Calculated properties

Q: What does r²SCAN give for the tin molybdenum oxide SnMoO₄ (I4₁md) (at 300 K)?
A: The median phonon mean free path for heat conduction is 84 nm, the median group velocity of heat-carrying phonons is 3.8 km s⁻¹ and the median heat-carrier lifetime is 21 ps.

Task: estimate the r²SCAN+U result for the nickel palladium gallium fluoride NiPdGaF₆ (C2/c) (at 300 K).
Answer: median phonon mean free path for heat conduction 14 nm, median group velocity of heat-carrying phonons 1.8 km s⁻¹ and median heat-carrier lifetime 8.0 ps

Q: What does r²SCAN give for LaAu₂(SO₄)₄ (C2/m) (at 300 K)?
A: The median phonon mean free path for heat conduction is 18 nm, the median group velocity of heat-carrying phonons is 2.1 km s⁻¹ and the median heat-carrier lifetime is 8.3 ps.

Q: What does r²SCAN give for Na₂BeB₂O₅ (C2/c) (at 300 K)?
A: The median phonon mean free path for heat conduction is 8.8 nm, the median group velocity of heat-carrying phonons is 3.1 km s⁻¹ and the median heat-carrier lifetime is 2.6 ps.

Task: estimate the r²SCAN+rVV10 result for FeZr6Cl14 (Cmce) (at 300 K).
Answer: median phonon mean free path for heat conduction 54 nm, median group velocity of heat-carrying phonons 1.9 km s⁻¹ and median heat-carrier lifetime 26 ps

Task: estimate the r²SCAN+U result for Mg(VO)₂(PO₄)₂ (C2/m) (at 600 K).
Answer: median phonon mean free path for heat conduction 9.8 nm, median group velocity of heat-carrying phonons 3.5 km s⁻¹ and median heat-carrier lifetime 2.5 ps

Task: estimate the r²SCAN+rVV10 result for BiOF (Pnma) (at 300 K).
Answer: median phonon mean free path for heat conduction 3.7 nm, median group velocity of heat-carrying phonons 1.8 km s⁻¹ and median heat-carrier lifetime 2.7 ps

Q: What does r²SCAN give for ordered Ba₀.₅Ca₁.₅Ge (Pmc2₁) (at 300 K)?
A: The median phonon mean free path for heat conduction is 11 nm, the median group velocity of heat-carrying phonons is 2.0 km s⁻¹ and the median heat-carrier lifetime is 5.0 ps.

Task: estimate the r²SCAN result for K₂Mg(SeO₃)₂ (R-3m) (at 300 K).
Answer: median phonon mean free path for heat conduction 4.9 nm, median group velocity of heat-carrying phonons 2.6 km s⁻¹ and median heat-carrier lifetime 1.9 ps

Task: estimate the r²SCAN result for clathrate-I Si (at 600 K).
Answer: median phonon mean free path for heat conduction 350 nm, median group velocity of heat-carrying phonons 4.5 km s⁻¹ and median heat-carrier lifetime 65 ps

Q: What does r²SCAN give for Ga₂Al₂GeO₈ (C2/m) (at 300 K)?
A: The median phonon mean free path for heat conduction is 73 nm, the median group velocity of heat-carrying phonons is 4.2 km s⁻¹ and the median heat-carrier lifetime is 13 ps.

Q: What does r²SCAN give for CaYO(BO3) (Pnma) (at 600 K)?
A: The median phonon mean free path for heat conduction is 9.0 nm, the median group velocity of heat-carrying phonons is 3.1 km s⁻¹ and the median heat-carrier lifetime is 2.4 ps.

Q: What does r²SCAN give for ordered Ga₀.₅Al₀.₅P (P-4m2) (at 600 K)?
A: The median phonon mean free path for heat conduction is 120 nm, the median group velocity of heat-carrying phonons is 3.5 km s⁻¹ and the median heat-carrier lifetime is 28 ps.

Task: estimate the r²SCAN result for the lithium holmium oxide LiHoO₂ (P2₁/c) (at 600 K).
Answer: median phonon mean free path for heat conduction 19 nm, median group velocity of heat-carrying phonons 2.7 km s⁻¹ and median heat-carrier lifetime 6.4 ps

Task: estimate the r²SCAN result for K₃Tb(PO₄)₂ (P2₁/m) (at 600 K).
Answer: median phonon mean free path for heat conduction 4.5 nm, median group velocity of heat-carrying phonons 2.6 km s⁻¹ and median heat-carrier lifetime 1.6 ps

Task: estimate the r²SCAN result for beta-FeP4 (C2/c) (at 600 K).
Answer: median phonon mean free path for heat conduction 49 nm, median group velocity of heat-carrying phonons 4.6 km s⁻¹ and median heat-carrier lifetime 10 ps

Task: estimate the r²SCAN result for the lanthanum bismuth oxide La₃BiO₇ (Cmcm) (at 300 K).
Answer: median phonon mean free path for heat conduction 43 nm, median group velocity of heat-carrying phonons 2.8 km s⁻¹ and median heat-carrier lifetime 10 ps

Task: estimate the r²SCAN+U result for the magnesium nickel cobalt fluoride MgNiCoF₆ (P-31c) (at 600 K).
Answer: median phonon mean free path for heat conduction 12 nm, median group velocity of heat-carrying phonons 3.1 km s⁻¹ and median heat-carrier lifetime 3.6 ps

Task: estimate the r²SCAN+U result for orthoferrite SmFeO₃ (Pnma) (at 300 K).
Answer: median phonon mean free path for heat conduction 58 nm, median group velocity of heat-carrying phonons 3.0 km s⁻¹ and median heat-carrier lifetime 16 ps

Q: What does r²SCAN+rVV10 give for VSb2Se4 (C2/m) (at 600 K)?
A: The median phonon mean free path for heat conduction is 9.7 nm, the median group velocity of heat-carrying phonons is 1.7 km s⁻¹ and the median heat-carrier lifetime is 5.0 ps.

Q: What does r²SCAN give for the barium zirconium oxide Ba₂Zr₃O₈ (C2/m) (at 600 K)?
A: The median phonon mean free path for heat conduction is 21 nm, the median group velocity of heat-carrying phonons is 2.7 km s⁻¹ and the median heat-carrier lifetime is 6.8 ps.

Task: estimate the r²SCAN result for orthorhombic Ca₂Si (at 300 K).
Answer: median phonon mean free path for heat conduction 13 nm, median group velocity of heat-carrying phonons 2.7 km s⁻¹ and median heat-carrier lifetime 4.2 ps

Q: What does r²SCAN+rVV10 give for the Cs-Rb-Zn-Bi compound Cs₂Rb₂ZnBi₂ (R-3m) (at 300 K)?
A: The median phonon mean free path for heat conduction is 9.3 nm, the median group velocity of heat-carrying phonons is 1.1 km s⁻¹ and the median heat-carrier lifetime is 7.6 ps.

Q: What does r²SCAN give for Cu₂HgSnSeS₃ (Cm) (at 300 K)?
A: The median phonon mean free path for heat conduction is 78 nm, the median group velocity of heat-carrying phonons is 1.8 km s⁻¹ and the median heat-carrier lifetime is 36 ps.

Task: estimate the r²SCAN result for K2Sm2IrO7 (R-3c) (at 300 K).
Answer: median phonon mean free path for heat conduction 34 nm, median group velocity of heat-carrying phonons 2.3 km s⁻¹ and median heat-carrier lifetime 12 ps

Task: estimate the r²SCAN+U result for the niobium vanadium oxide NbVO₄ (C2/m) (at 300 K).
Answer: median phonon mean free path for heat conduction 50 nm, median group velocity of heat-carrying phonons 3.5 km s⁻¹ and median heat-carrier lifetime 12 ps

Task: estimate the r²SCAN result for the tantalum manganese iron germanide TaMnFeGe (F-43m) (at 300 K).
Answer: median phonon mean free path for heat conduction 50 nm, median group velocity of heat-carrying phonons 3.0 km s⁻¹ and median heat-carrier lifetime 16 ps

Q: What does r²SCAN+U give for Co₂B₂O₅ (P-1) (at 600 K)?
A: The median phonon mean free path for heat conduction is 14 nm, the median group velocity of heat-carrying phonons is 3.4 km s⁻¹ and the median heat-carrier lifetime is 3.2 ps.

Task: estimate the r²SCAN+rVV10 result for the strontium calcium tin selenide SrCa₂SnSe₄ (P2/m) (at 300 K).
Answer: median phonon mean free path for heat conduction 12 nm, median group velocity of heat-carrying phonons 2.1 km s⁻¹ and median heat-carrier lifetime 5.0 ps

Q: What does r²SCAN give for Sm₂OS₂ (P2₁/c) (at 300 K)?
A: The median phonon mean free path for heat conduction is 42 nm, the median group velocity of heat-carrying phonons is 2.3 km s⁻¹ and the median heat-carrier lifetime is 16 ps.

Q: What does r²SCAN give for Heusler Co₂FeGe (Fm-3m) (at 600 K)?
A: The median phonon mean free path for heat conduction is 9.2 nm, the median group velocity of heat-carrying phonons is 2.5 km s⁻¹ and the median heat-carrier lifetime is 3.7 ps.

Q: What does r²SCAN+rVV10 give for InSbSe (Cm) (at 300 K)?
A: The median phonon mean free path for heat conduction is 44 nm, the median group velocity of heat-carrying phonons is 1.5 km s⁻¹ and the median heat-carrier lifetime is 26 ps.